First-principles data

| Crystal | System | Method | Remark | Mean bond length of In (inside a domain) [Å] | Mean bond length of In (at the wall) [Å] | Mean bond length of In (at the moving wall's transition state) [Å] |
|---|---|---|---|---|---|---|
| (31-40) 180° domain wall in wurtzite InN | IDB*, kink density 1 per 3.5 cells, wall displacement via kink migration, ε<sub>xx</sub> = ε<sub>yy</sub> = +2% with z along the polar axis | r2SCAN+rVV10 | one structure has almost no gap | 2.176 | 2.175 | 2.182 |